Computed values

Ga2Fe6C in P4/mmm by r2SCAN -> electronic density of states near the Fermi level (within about 0.2 eV) 0.599 states/eV per atom, spin polarisation in the vicinity of the Fermi level -31.21 %, largest local magnetic moment (spin contribution) 2.755 μB
MgGeP2O8 in C2/m by r2SCAN -> average electron effective mass 0.58 m0
GeSi2 in I41/amd, +0.8% biaxial strain in the (001) plane by PET-OMat-S (machine-learned potential) -> ΔE vs. the undeformed cell 1.216 meV/atom, mean in-plane stress σ∥ (positive = tensile) 1.132 GPa
HfS in P63mc by RPA@r2SCAN -> enthalpy of formation -1.15 eV/atom
Co2Mn2YLaAs4 in C222, lattice parameters set to LaYMn2Co2P4 values by r2SCAN -> electronic density of states near the Fermi level (within about 0.2 eV) 0.520 states/eV per atom
Sn2Zn3SiP6 in C2 by r2SCAN -> cell volume per atom 21.3 Å³ per atom
Mg2GeSe4 in Fd-3m, at p = 3 GPa by HSE06 -> computed lowest direct bandgap 0.286 eV [experiment: Mg2GeSe4 (orthorhombic, Pnma) at ambient pressure: band gap 2.02 eV (single crystal)]
ZnN6 in C2, +3% [100] uniaxial strain by PBEsol -> ΔE vs. the undeformed cell 0.829 meV/atom, uniaxial stress (tension positive) 0.655 GPa
CuKH2 in C2/m by vdW-DF-cx -> computed band-gap energy 1.34 eV
Zn5MgS3Se3 in P3m1 by PET-MAD-S 1.6+D3(BJ) (machine-learned potential) -> min. optical phonon freq. at Γ (imag. as negative) 32.66 cm-1
Ga2MgSiN4 in I-42m, at p = 3 GPa by r2SCAN (remark: without LO-TO splitting) -> maximum zone-center phonon frequency (no LO-TO splitting) 822 cm-1
MgCd2Zn2O5 in R3m by SevenNet-0+D3(BJ) (machine-learned potential) -> arithmetic mean of the Voigt and Reuss shear moduli 26.55 GPa, VRH Young's modulus 73.86 GPa, second-order elastic constant C11 154.1 GPa, second-order elastic constant C12 85.79 GPa, second-order elastic constant C13 85.39 GPa, second-order elastic constant C33 202.8 GPa
BaTiAs2O8 in P-3 by HSE06 -> enthalpy of formation -2.18 eV/atom
Pd3Nb2 in Immm by PBEsol -> Debye temperature from elastic constants 369.6 K
Sn2LaNaO6 in R3 by HSE06 (remark: without LO-TO splitting) -> maximum zone-center phonon frequency (no LO-TO splitting) 773 cm-1
CoNiAgIr in Pmm2, +1% uniaxial strain along [010], other dimensions held by LDA -> magnetic moment 0.64 μB per atom